Q: What does PBEsol give for the step along [011] on the Al-ended (100) surface of NiAl (Pm-3m) (unreconstructed, one layer high, from the vicinal (6 -1 1) surface with terraces 12.2 Å wide, third lowest-energy edge termination in PBEsol at midway chemical potentials, whose least coordinated atom is Al with 4 neighbours, with 1 more Al atom per period than the crystal and its terraces would have, for the Ni atom with 11 neighbours within 2.98 Å)?
A: The outward displacement from the bulk site (normal to the vicinal surface) is -0.03 Å, the mean change in its bond lengths from the bulk is -1.2 % and the centre of its occupied d states (relative to the Fermi level) is -2.54 eV.

Q: What does PBEsol give for the [011]-oriented step edge on the aluminum-terminated (100) face of RuAl (Pm-3m) (unreconstructed, one layer high, from the vicinal (6 -1 1) surface with terraces 12.6 Å wide, second lowest-energy edge termination in PBEsol at midway chemical potentials, whose least coordinated atom is Al with 4 neighbours, with 1 more Al atom per period than the crystal and its terraces would have, mean over the Al atoms with 9 neighbours within 3.09 Å)?
A: The outward displacement from the bulk site (normal to the vicinal surface) is -0.16 Å and the mean change in its bond lengths from the bulk is -2.2 %.

Task: estimate the PBEsol result for an A-step kink (close-packed edge, square microfacet) on (111) terraces of Cu (Fm-3m) (unreconstructed, from the vicinal (15 13 23) surface with kinks 11.4 Å apart and terraces 8.3 Å wide, for the Cu atom with 11 neighbours within 3.03 Å).
Answer: outward displacement from the bulk site (normal to the vicinal surface) 0.03 Å, mean change in its bond lengths from the bulk -0.2 % and centre of its occupied d states (relative to the Fermi level) -2.82 eV

Q: What does PBEsol give for the step running along the [011] direction on the (100) facet of TiN (Fm-3m) (unreconstructed, one layer high, from the vicinal (5 -1 1) surface with terraces 7.4 Å wide, lowest-energy edge termination in PBEsol at midway chemical potentials, whose least coordinated atom is N with 3 neighbours, with 0.5 more N atoms per period than the crystal and its terraces would have, mean over the Ti atoms with 5 neighbours within 2.53 Å)?
A: The outward displacement from the bulk site (normal to the vicinal surface) is -0.12 Å, the mean change in its bond lengths from the bulk is -3.1 % and the centre of its occupied d states (relative to the Fermi level) is -3.70 eV.